We ran r²SCAN on a dilute Ru solute in ScTiN2 [R-3m] and found that its Ru solution energy E_sol is 1.38 eV, its solution energy of Ru referenced to its chemical potential at saturation is 1.38 eV and its ΔV per Ru atom is -0.1 Å³.

We ran GGA-PBEsol on a dilute Ru solute in Hf3SiC [Cmcm] and found that its Ru solution energy E_sol is 0.38 eV, its solution energy of Ru referenced to its chemical potential at saturation is 1.45 eV and its ΔV per Ru atom is 1.5 Å³.

We ran r²SCAN on an isolated Ru solute atom in NTiZr2 [Immm] and found that its Ru solution energy E_sol is 0.74 eV, its solution energy of Ru referenced to its chemical potential at saturation is 2.28 eV and its ΔV per Ru atom is -4.2 Å³.